{"formula": "Y4SbP2Se", "sg": "P2/m", "case": "in the Y4AsP2Se lattice", "xc": "HSE06 hybrid DFT", "computed band gap [eV]": 0.00}
{"formula": "LaLu4AgS8", "sg": "R3m", "xc": "WC", "computed band gap [eV]": 1.84}
{"formula": "manganese metal", "sg": "R-3m", "case": "pressurized to 5 GPa", "measured": "Mn (phase not stated) at ambient pressure: band gap = 0 eV (a metal, no gap)", "xc": "HSE06 hybrid DFT", "computed band gap [eV]": 0.00}
{"formula": "Cd3Hg2Zn3S8", "sg": "P3m1", "xc": "PBEsol+D3(BJ)", "computed band gap [eV]": 0.59}